{"compound": "tetragonal MnCa4S5", "space_group": "I-4", "method": "r2SCAN+rVV10", "crystallographic density Dx [g/cc]": 2.18, "ΔE vs. competing phases [meV atom⁻¹]": 307, "cohesive energy per atom [eV/atom]": 4.67}
{"compound": "triclinic copper metavanadate", "space_group": "P-1", "method": "r2SCAN+U", "crystallographic density Dx [g/cc]": 3.96, "ΔE vs. competing phases [meV atom⁻¹]": -3}
{"compound": "rhombohedral BiLuTe3", "space_group": "R3m", "method": "rev-vdW-DF2", "crystallographic density Dx [g/cc]": 7.59, "ΔE vs. competing phases [meV atom⁻¹]": 20}
{"compound": "tetragonal Sn4La10O3", "space_group": "I4/mmm", "method": "r2SCAN+rVV10", "crystallographic density Dx [g/cc]": 6.89, "ΔE vs. competing phases [meV atom⁻¹]": 24, "cohesive energy per atom [eV/atom]": 5.43, "DOS at the Fermi level [per eV per atom]": 0.85}